{"formula": "reaction Rh(cod)* → Rh(cyclo[CH2CH2CHCHCH2CHCHCH])* + H* on Rh(111) precovered with 4.0 N per nm²", "case": "1.01 nm² cell, cod: 1,5-cyclooctadiene", "xc": "rev-vdW-DF2", "remark": "the barrier may be too low, as DFT didn't follow the whole path", "C-H distance in the transition state (breaking bond) [Å]": 1.44, "magnitude of the transition state's imaginary frequency (rigid slab) [cm-1]": 890, "net Bader charge on the adsorbate in the transition state [e]": 0.68, "zero-point correction to the forward barrier [eV]": -0.17}